First-principles data

Compound  System  Functional  Remark  Reaction threshold energy from thermochemistry at 0 K [eV]
gas-phase dissociative ionization e⁻ + In(vinyl)3 → In(vinyl)2 + C2H3⁺ + 2 e⁻  -  ωB97M-V//ωB97X-D3(BJ)  not checked against measurements  11.58
gas-phase dissociative electron attachment e⁻ + SiF(OMe) → Si(OMe)⁻ + F  -  CCSD(T)//ωB97X-D3(BJ)  not checked against measurements  6.06
gas-phase ion-pair formation e⁻ + ZnEt2(SMe2) → ZnEt(SMe2)⁺ + C2H5⁻ + e⁻  -  PBE0-D3(BJ)//ωB97X-D3(BJ)  not checked against measurements  8.06
dipolar dissociation (DD) channel e⁻ + RuCl2Br2 → Br⁻ + [RuCl2Br]⁺ + e⁻ (gas phase)  -  r2SCAN-D4//ωB97X-D3(BJ)  not checked against measurements; a ground state's spin is unsure  7.94
the gas-phase dissociative ionization e⁻ + ZrCpCl3 → ZrCpCl2 + Cl⁺ + 2 e⁻  -  B2GP-PLYP-D3(BJ)//ωB97X-D3(BJ)  not checked against measurements  17.68
gas-phase dissociative ionization e⁻ + AlH(NEtMe2) → Al(NEtMe2)⁺ + H + 2 e⁻  -  PBE0-D3(BJ)//ωB97X-D3(BJ)  not checked against measurements  7.60
the gas-phase dissociative electron attachment e⁻ + CHFBr2 → CFBr2 + H⁻  -  ωB97M-V//ωB97X-D3(BJ)  not checked against measurements  3.35
electron-induced cleavage of a free Ni(CO)(N2) molecule into neutral Ni(CO), the N2⁺ fragment ion and 2 outgoing electrons  -  B2GP-PLYP-D3(BJ)//ωB97X-D3(BJ)  not checked against measurements  16.86
gas-phase dissociative electron attachment e⁻ + PhNO2 → C6H4NO2⁻ (SMILES O=[N+]([O-])c1[c]cccc1) + H  parent molecule: nitrobenzene  r2SCAN-D4//ωB97X-D3(BJ)  not checked against measurements  2.86
gas-phase DEA reaction V(O)H2 + e⁻ → VH2⁻ + O  -  CCSD(T)//ωB97X-D3(BJ)  not checked against measurements; some of this molecule's thresholds have a large triples correction  5.96
electron-induced cleavage of a free Mo(CO)3(NH3) molecule into neutral Mo(CO)3, the NH3⁺ fragment ion and 2 outgoing electrons  -  r2SCAN-D4//ωB97X-D3(BJ)  not checked against measurements  11.22
gas-phase dissociative ionization e⁻ + 1,3-C4F6 → CF2CFCCF2 + F⁺ + 2 e⁻  parent molecule: hexafluoro-1,3-butadiene  ωB97M-V//ωB97X-D3(BJ)  -  22.05
gas-phase dissociative ionization e⁻ + MgCl(OMe) → MgCl + OCH3⁺ (rearranged) + 2 e⁻  -  PBE0-D3(BJ)//ωB97X-D3(BJ)  not checked against measurements  11.10
reaction In(OSiH3)(g) + e⁻ → In⁺(g) + SiH3O⁻(g) + e⁻  -  PBE0-D3(BJ)//ωB97X-D3(BJ)  not checked against measurements  7.03
gas-phase dissociative ionization e⁻ + HfMe(NMe2) → Hf(NMe2) + CH3⁺ + 2 e⁻  -  r2SCAN-D4//ωB97X-D3(BJ)  not checked against measurements; the spin-orbit correction may lower a closed shell slightly too much  13.10
gas-phase dissociative electron attachment e⁻ + ZnMe(OPh) → Zn(OPh)⁻ + CH3  -  r2SCAN-D4//ωB97X-D3(BJ)  not checked against measurements  0.82